HSE12s predicts that Ca2Ir2In (space group P4/mbm) has a calculated band gap of 0.00 eV.
DFT-PBEsol gives hexagonal Pd₂AsTe (112̄0) (space group P6̄m2) (7.9 Å film) a calculated band gap of 0.00 eV.
TM gives tetragonal NbCoSi (001) (space group P4/nmm) (18.5 Å film) a calculated band gap of 0.00 eV.
hybrid DFT (HSE06) gives the (110) surface of Ca2Mg3Y (space group P4/mmm) (10.8 Å film) a calculated band gap of 0.00 eV.
hybrid DFT (HSE06) predicts that hexagonal Ni₇Cu₂ (101̄0) (space group P6̄2m) (17.6 Å film) has a calculated band gap of 0.00 eV.
HSE06+D3 predicts that a sheet of ScPoBr (space group Pmmn) (2 layers) has a calculated band gap of 0.89 eV.
DFT (r2SCAN) predicts that rhombohedral strontium tin oxide (SrSnO₃) (space group R3̄c) has a calculated band gap of 2.64 eV. When SrSnO3 (perovskite, Pnma) is measured, the optical gap is 4.06 eV.
hybrid DFT (HSE06) gives monoclinic PtAuAg₂ (space group C2/m) a calculated band gap of 0.00 eV.